amorphous InGaZnO4, Zn atom (bonded to 4 O; 3.00 Å from the defect) at an O vacancy holding one H (charge +1; as H on metal; the missing O was bonded to 3 In and 1 Zn; nearest metals Zn at 2.1 Å, In at 2.1 Å, In at 2.6 Å, In at 2.8 Å and Ga at 3.0 Å) by HSE06 on r2SCAN geometries (remark: such values missed their lab check; a learned potential made the glass; the structure isn't a minimum in HSE06) -> ⁶⁷Zn quadrupolar coupling constant C_Q -20.9 MHz
amorphous phase of In-Ga-Zn-O with 4:2:3 cation stoichiometry, Zn atom (bonded to 3 O at 1.80 to 1.97 Å), no defects, quench #1 by LAK on r2SCAN geometries (remark: such values missed their lab check; a learned potential made the glass) -> ⁶⁷Zn quadrupolar coupling constant C_Q 52.1 MHz